Crystal, System, Functional, E(ε) − E(0) [meV per atom], "Average in-plane normal stress (+ tensile, − compressive) [GPa]"
trigonal Se, (10-10) plane strained biaxially by -3%, PBEsol+D3(BJ), 12.58, -2.804